First-principles data

A Cl atom (bonded to Mo, and to Si of the surface) of intact adsorbed MoO2Cl2 on bare NiSi(010), in the setting Pnma, whose b is the shortest axis (coverage 0.89 per nm²) was studied in r2SCAN ΔSCF on r2SCAN+rVV10 geometries (remark: its lab check passed, but had no case like this; the thin slab distorts; the surface is metastable, as it has a lower form), where its Cl 2p3/2 core-level binding energy relative to EF (calibrated against one experimental peak) equals 198.94 eV.
Within HSE, molecular N₂ trapped interstitially in an amorphous In/Ga/Zn oxide, In:Ga:Zn = 10:1:1 (Fermi level at the conduction band minimum, against N2 gas) (remark: a learned potential made the glass; not checked against measurements; without dispersion) is found to have a std. dev. of E_form over sites bordering voids at charge 0 of 0.46 eV.